{"compound": "CH₃NHCH₂* dissociation to CH₃NHCH* + H* at the (0001) surface of ruthenium", "method": "optB88-vdW//rev-vdW-DF2", "remark": "the same calculation in rev-vdW-DF2 missed its lab check", "forward barrier Ea,fwd, referenced to the adsorbed reactant [eV]": 0.38}
{"compound": "the reaction MoH(EtCp)* → Mo(EtCp)* + H* on Mo(110)", "method": "RPBE//rev-vdW-DF2", "remark": "the top lies below the separated reactants or products", "forward barrier Ea,fwd, referenced to the adsorbed reactant [eV]": -0.21}